Computed values

Calculations on Hf on In's site next to interstitial O in InGaZnO4 [P2/m] (Ga and Zn ordered in rows, charge 0, spin 1/2, on the In site with 6 O at a mean 2.19 Å, about Cs symmetry, nucleus: In with 6 O at 2.09 to 2.25 Å, 4.45 Å from the atom with the most spin, mean of 2 alike) with r2SCAN on HSE06 geometries (remark: this charge is never the stable one) yield a ¹¹⁵In nuclear quadrupole coupling constant of 218 MHz and an atomic spin population (Voronoi partitioning) of 0.002 electrons. Calculations on substitutional gallium on the indium site (GaIn) in c-indium sesquioxide (charge +1, spin 1/2, on the In site with 6 O at a mean 2.18 Å, about C1 symmetry, nucleus: In with 6 O at 2.12 to 2.32 Å, 4.85 Å from the atom with the most spin) with HSE06 yield a ¹¹⁵In nuclear quadrupole coupling constant of -101 MHz, a quadrupolar asymmetry parameter η_Q of 0.79, an atomic spin population (Voronoi partitioning) of -0.001 electrons, a s-projected spin magnetization within the atom's PAW sphere of -0.002 electrons, a net p-electron spin within the atom's projector augmented-wave sphere of -0.001 electrons and a d-projected spin magnetization within the atom's PAW sphere of 0.002 electrons.